DFT results

| crystal | symmetry | method | remark | energy of formation [eV per atom] |
|---|---|---|---|---|
| ordered NaCl0.5I0.5 | Amm2, orthorhombic | rev-vdW-DF2 | - | -1.64 |
| In1 O6 P1 Pb2 | P4/mmm, tetragonal | MACE-MPA-0 (machine-learned potential) | - | -1.42 |
| Cd2 Hg1 Te3 | Imm2, orthorhombic | PET-OMat-S (machine-learned potential) | - | -0.36 |
| In1 Mo4 Se8 | F-43m, cubic | PBEsol | - | -0.58 |
| Ca4 In2 Mn2 O11 | P4/mmm, tetragonal | r²SCAN | not the ground state; doubtful: it includes the strain energy of another functional's geometry | -2.29 |
| Al2 La1 O6 Y1 | R32, rhombohedral | LAK | - | -3.63 |
| Al1 In1 S3 | R-3c, rhombohedral | PBEsol | - | -0.74 |
| Au1 Li2 Sb1 | F-43m, cubic | r²SCAN | - | -0.61 |
| Cr1 Ga3 Sr1 | P2_1/m, monoclinic | PBE | - | -0.17 |
| As1 Cd1 K4 P1 | R3m, rhombohedral | optB86b-vdW | - | -0.41 |
| Sn2Ge3Si3 | P3m1 | LAK | - | 0.17 |
| Ti2NbMoO8 | Pm | PBE | - | -2.62 |